Simulation summary

When the (061) facet of orthorhombic ThMnSi2 in Cmcm is calculated with r2SCAN, the specific surface energy is 1.2 J/m2.

When the (01-15) facet of rhombohedral Ba3(AsO4)2 in R-3m is calculated with r2SCAN, the specific surface energy is 0.7 J/m2.